Task: estimate the r2SCAN with HSE06 band edges result for Cr on Ga's site in zinc-blende GaP in F-43m (in the growth that favours it most, with chemical potentials relative to the elements of -0.21 eV for Cr and -0.2 eV for Ga) (remark: not checked against measurements).
Answer: E_f(q = +1, EF = E_VBM) 0.94 eV, E_f(q = 0, EF = E_VBM) 1.41 eV, E_f(q = -1, EF = E_VBM) 2.62 eV, E_f(q = -2, EF = E_VBM) 4.60 eV and defect formation energy at mid-gap 1.41 eV

Task: estimate the r2SCAN+rVV10 with HSE06 band edges result for interstitial Pd in h-BN in P63/mmc (in the growth that favours it most, with chemical potentials relative to the elements of 0 eV for Pd) (remark: a lower state may be missing; not checked against measurements).
Answer: E_f(q = +1, EF = E_VBM) 1.56 eV, E_f(q = 0, EF = E_VBM) 3.09 eV, E_f(q = -1, EF = E_VBM) 8.36 eV, E_f(q = -2, EF = E_VBM) 13.14 eV and defect formation energy at mid-gap 3.09 eV

Q: What does HSE06 hybrid DFT give for a Cr interstitial in orthorhombic Ta3N5 (Δμi = 0 for all elements, relative to the elemental phases) (remark: a lower state may be missing; an unsure finite-size correction; a hybrid suits this metal reservoir poorly; not checked against measurements)?
A: The E_f(q = +6, EF = E_VBM) is -4.96 eV.

Task: estimate the r2SCAN with HSE06 band edges result for Ti-site Sb in tetragonal perovskite BaTiO3 (μ_Sb − μ_Sb(elemental) = 0 eV, μ_Ti − μ_Ti(elemental) = 0 eV) (remark: the perfect host is probably unstable at 0 K; not checked against measurements).
Answer: E_f(q = +1, EF = E_VBM) 3.24 eV and defect formation energy at mid-gap 4.89 eV

Task: estimate the r2SCAN with HSE06 band edges result for Zr-site Mg in polar orthorhombic ZrO2 (dopant-favourable growth limit, (Δμ_Mg, Δμ_Zr) = (-4.85, -8.99) eV with respect to the elements) (remark: not checked against measurements).
Answer: E_f(q = 0, EF = E_VBM) 3.03 eV, E_f(q = -1, EF = E_VBM) 4.47 eV, E_f(q = -2, EF = E_VBM) 5.60 eV and defect formation energy at mid-gap 0.10 eV

Q: What does r2SCAN with HSE06 band edges give for In-site B in c-In2O3 (24d Wyckoff site, 6 O neighbors at an average of 2.19 Å, most favourable growth conditions, Δμ_B = -2.19 eV and Δμ_In = -0.02 eV relative to the elemental phases) (remark: not checked against measurements)?
A: The E_f(q = +3, EF = E_VBM) is 0.13 eV, the E_f(q = +2, EF = E_VBM) is 0.71 eV, the E_f(q = 0, EF = E_VBM) is 2.72 eV and the defect formation energy at mid-gap is 2.72 eV.

Q: What does r2SCAN with HSE06 band edges give for a P interstitial in rutile TiO2 (under the most favourable growth conditions for the dopant, Δμ_P = 0 eV relative to the elemental phase) (remark: a lower state may be missing; an unsure finite-size correction; not checked against measurements)?
A: The E_f(q = +5, EF = E_VBM) is -13.38 eV and the defect formation energy at mid-gap is -4.94 eV.

Task: estimate the r2SCAN with HSE06 band edges result for a N interstitial in rutile SnO2 (under the most favourable growth conditions for the dopant, Δμ_N = -1.03 eV relative to the elemental phase) (remark: a lower state may be missing; not checked against measurements).
Answer: E_f(q = +2, EF = E_VBM) 3.08 eV, E_f(q = +1, EF = E_VBM) 4.60 eV, E_f(q = 0, EF = E_VBM) 6.31 eV, E_f(q = -1, EF = E_VBM) 9.26 eV and defect formation energy at mid-gap 5.93 eV